First-principles data

| crystal | symmetry | method | average volume per atom [A^3/atom] |
|---|---|---|---|
| intermetallic Ru2CuAl3 | P-3m1 | DFT-r2SCAN | 13 |